Q: What does revPBE give for hcp Ag (#194) (+3% uniaxial strain along [1-100])?
A: The frequency of the lowest Γ-point optical mode (negative values denote imaginary frequencies) is 68.98 cm⁻¹.

Task: estimate the DFT (PBEsol) result for antifluorite Na$_{2}$Se (-0.5% biaxial strain in the (111) plane).
Answer: frequency of the lowest Γ-point optical mode (negative values denote imaginary frequencies) 158.5 cm⁻¹, average lattice thermal conductivity at 300 K 4.430 W m-1 K-1, lattice thermal conductivity perpendicular to the c axis at 300 K 4.449 W m-1 K-1, lattice thermal conductivity in the c direction at 300 K 4.392 W m-1 K-1 and orientation-averaged phonon thermal conductivity at 300 K for isotopically pure material 4.479 W m-1 K-1